Computed values

[r²SCAN] La5Ag4Cu (P4/mmm), (110) surface, 5.2 Å film: workfunction = 2.8 eV
[r²SCAN] orthorhombic AgInBi(1 0 0) surface (No. 71), 6.2 Å thick film: workfunction = 3.8 eV
[GGA-PBEsol] orthorhombic La3Cu2Sn2(1 0 0) surface (No. 71), 4.4 Å thick film: workfunction = 2.9 eV
[HSE12s] monoclinic Co2Ag2Cu(0 0 1) surface (No. 12), 16.6 Å thick film (remark: doubtful): workfunction = 4.1 eV
[HSE] tetragonal ScAlGe(1 0 0) surface (No. 129), 11.6 Å thick film: workfunction = 3.9 eV
[HSEsol] LaY2Ni4Zn2 (C2/m), (010) surface, 8.2 Å film: workfunction = 3.4 eV
[SOGGA] monoclinic Nb2O2F3(0 0 1) surface (No. 15), 8.1 Å thick film: workfunction = 3.8 eV
[r²SCAN] rutile vanadium(IV) oxide(1 0 1) surface (No. 136), 4.8 Å thick film: workfunction = 5.4 eV [lab value: VO2 (P21/c): work function 4.81 eV]
[rMS-RPBEl] rhombohedral Ta12Cr(10-11) surface (No. 166), 13.8 Å thick film: workfunction = 4.0 eV
[r²SCAN] monoclinic MnAlB(0 1 0) surface (No. 12), 5.8 Å thick film: workfunction = 4.4 eV
[GGA-PBEsol] tetragonal LaAg2SnGe(1 0 0) surface (No. 107), 4.4 Å thick film: workfunction = 4.0 eV
[r²SCAN] orthorhombic In2BiTe(0 1 0) surface (No. 63), 8.9 Å thick film: workfunction = 4.7 eV